First-principles data

At the LDA level, As₆Ba₃N₈O₆ (P-3, no. 147) (remark: doubtful) shows a hole conductivity effective mass (directional harmonic mean) of 2.071 m₀.
At the LDA level, Ba2HfS2Se2 (I4/mmm) (remark: doubtful) shows a hole conductivity effective mass (directional harmonic mean) of 0.779 m₀.